Simulation summary

Calculations on a surface Si atom (bonded to 2 Si and 3 Ti, and to N of the adsorbate; level with the adsorbate-free surface's top heavy atom; one of 2 alike) beside intact adsorbed N2O on bare C54-phase TiSi2(001) (adsorption density 0.64 nm⁻²) with r2SCAN ΔSCF on r2SCAN+rVV10 geometries (remark: its lab check passed, but had no case like this; the thin slab distorts; the surface is metastable, as it has a lower form; at best metastable, as a reacted form is lower) yield an EB(Si 2p3/2) (EF = 0, calibrated to one experimental line) of 99.50 eV, a Si 2p3/2 chemical shift referenced to the substrate's own Si 2p3/2 line of 0.52 eV, a ΔBE_initial(Si 2p3/2) vs. substrate peak of 0.47 eV and a final-state term of ΔEB(Si 2p3/2) relative to the substrate peak of 0.05 eV.